Calculated properties

wurtzite-phase Zn0.67Mg0.33O (0001) layer between two grounded Zr-terminated ZrB2 (0001) contacts, 8 cation planes thick, ordered alloy with zigzag chains of the rarer cation, AlB2-type ZrB2 strained to fit the film, single domain, at the interface that the polarization points toward; r²SCAN+rVV10 (remark: not checked against measurements; an interface reacted); areal density of O(film)–Zr(electrode) contacts 33.0 per nm²; closest O(film)···Zr(electrode) contact 2.21 angstrom; avg. contact length, film O to electrode Zr 2.23 angstrom; areal density of Mg(film)–Zr(electrode) contacts 11.0 per nm²; closest Mg(film)···Zr(electrode) contact 3.72 angstrom; avg. contact length, film Mg to electrode Zr 3.73 angstrom